PoCl in C2/m, No. 12
functional: HSE06+D3(BJ)
calculated band gap: 1.0 eV

Ta4Nb in P-1
functional: DFT-LDA
calculated band gap: 0.0 eV

TlO in I4/mmm, on the lattice of InO
functional: HSE
calculated band gap: 0.2 eV

half-Heusler SnIrNb
functional: GW (G0W0@PBEsol)
calculated band gap: 1.0 eV